Q: What does r2SCAN meta-GGA give for Nd2Ni2Cd [No. 127]?
A: The stiffness matrix element C11 is 96.1 GPa, the stiffness matrix element C12 is 61.8 GPa, the stiffness matrix element C13 is 59.7 GPa, the stiffness matrix element C33 is 100 GPa, the stiffness matrix element C44 is 37.2 GPa and the stiffness matrix element C66 is 37.7 GPa.